compound & system & functional & remark & ΔE$_{ads}$ relative to the clean surface (positive = weaker adsorption) [eV] \\
\hline
SiH$_{3}$SiH$_{2}$ adsorbed on the Mo(321) surface with 1.8 preadsorbed acetylacetonate ligands per nm² & 1.67 nm² cell, acac: acetylacetonate & rev-vdW-DF2 & this method missed its lab check on clean surfaces; an adsorbate has partly split; an adsorbed state may be short-lived; the layer has a lower arrangement that the search missed; the clean surface was searched harder than the layer; the clean surface's cell may differ in width & 0.95 \\
atomic hydrogen adsorbed on ruthenium (10-15) with CO preadsorbed at 5.9 per nm² & supercell area of 1.69 nm² & rev-vdW-DF2 & this method missed its lab check on clean surfaces; the clean surface's cell may differ in width & 0.03 \\